{"compound": "rutile vanadium(IV) oxide", "space_group": "P42/mnm, no. 136", "method": "PBEsol", "elastic tensor component C13 [GPa]": 164.8, "elastic tensor component C33 [GPa]": 435.4, "elastic tensor component C44 [GPa]": 134.4, "highest spin moment of any atom [Bohr magnetons]": 1.012, "Poisson's ratio ν_H in the Hill approximation": 0.293}
{"compound": "HfAl", "space_group": "P4/mmm", "system": "on the lattice of TiAl", "method": "PBEsol", "elastic tensor component C13 [GPa]": 158.8, "elastic tensor component C33 [GPa]": 253.7, "elastic tensor component C44 [GPa]": 158.7, "Poisson's ratio ν_H in the Hill approximation": 0.308, "longitudinal wave speed c_L in a polycrystal [km/s]": 5.394, "transverse acoustic velocity v_T in polycrystalline form [km/s]": 2.843}
{"compound": "bct Sn", "space_group": "I4/mmm", "method": "PBE", "elastic tensor component C13 [GPa]": 44.42, "elastic tensor component C33 [GPa]": 45.84, "elastic tensor component C44 [GPa]": 19.91, "Poisson's ratio ν_H in the Hill approximation": 0.420, "measured": "Sn (beta (white tin), I41/amd): Poisson's ratio = 0.33"}
{"compound": "Hf3PtS8", "space_group": "R-3m, no. 166", "method": "PBE", "elastic tensor component C13 [GPa]": 18.46, "elastic tensor component C33 [GPa]": 73.80, "elastic tensor component C44 [GPa]": 18.82, "Poisson's ratio ν_H in the Hill approximation": 0.246, "longitudinal wave speed c_L in a polycrystal [km/s]": 3.505, "transverse acoustic velocity v_T in polycrystalline form [km/s]": 2.035}
{"compound": "BAlAsN", "space_group": "P3m1, no. 156", "method": "LDA", "elastic tensor component C13 [GPa]": 49.83, "elastic tensor component C33 [GPa]": 358.6, "elastic tensor component C44 [GPa]": 73.05, "Poisson's ratio ν_H in the Hill approximation": 0.217, "longitudinal wave speed c_L in a polycrystal [km/s]": 8.287, "transverse acoustic velocity v_T in polycrystalline form [km/s]": 4.981}
{"compound": "Al3P2As", "space_group": "I-4m2", "method": "PBE", "elastic tensor component C13 [GPa]": 55.12, "elastic tensor component C33 [GPa]": 118.2, "elastic tensor component C44 [GPa]": 58.51, "Poisson's ratio ν_H in the Hill approximation": 0.250, "Vickers hardness (empirical model) [GPa]": 6.925, "longitudinal wave speed c_L in a polycrystal [km/s]": 7.046}
{"compound": "YInP2", "space_group": "P4/mmm, no. 123", "method": "rVV10", "elastic tensor component C13 [GPa]": 39.73, "elastic tensor component C33 [GPa]": 132.9, "elastic tensor component C44 [GPa]": 24.38, "Poisson's ratio ν_H in the Hill approximation": 0.282, "longitudinal wave speed c_L in a polycrystal [km/s]": 5.098, "transverse acoustic velocity v_T in polycrystalline form [km/s]": 2.809}
{"compound": "GaTaC2", "space_group": "P63mc, no. 186", "method": "PBE", "elastic tensor component C13 [GPa]": 85.53, "elastic tensor component C33 [GPa]": 259.0, "elastic tensor component C44 [GPa]": 41.84, "Poisson's ratio ν_H in the Hill approximation": 0.325, "longitudinal wave speed c_L in a polycrystal [km/s]": 5.398, "transverse acoustic velocity v_T in polycrystalline form [km/s]": 2.748}